{"compound": "amorphous In-Zn-O with In:Zn = 5:1", "system": "In atom (with a share of the trapped electrons; neighbours O at 2.19, 2.24, 2.40 and 2.50 Å; nearest metal Zn at 2.62 Å; 1.8 Å from the defect) at an O vacancy with one H 2.8 Å away (charge -1; as H on metal; the missing O was bonded to 2 In and 1 Zn; the metals nearest to the vacant site are In at 1.8 Å, Zn at 1.9 Å, In at 2.5 Å, Zn at 2.7 Å and In at 3.6 Å)", "method": "LAK ΔSCF on r²SCAN geometries", "remark": "not checked against measurements; a learned potential made the glass; it may ionize in a larger cell; metals trap two of the electrons, and in HSE06 such forms are almost never as stable as charge +1; without the cell's charged background, about 0.2 eV higher per unit of positive charge", "In 3d XPS binding energy shift vs. the mean over In atoms in the defect-free film [eV]": -0.58}
{"compound": "Mg at the coincidence boundary between Ru (0001) and WC-prototype TaN (0001) terminated by N", "system": "on the most open Ru position, 1 solute per 1.01 nm², 16:13 surface-cell ratio, 13.9° in-plane rotation, TaN under 2.2% and 2.2% strain", "method": "r²SCAN", "remark": "not checked against measurements; an idealized interface, with no sites tried inside the TaN", "segregation energy relative to a substitutional site in bulk Ru (negative = favorable segregation) [eV]": -0.33}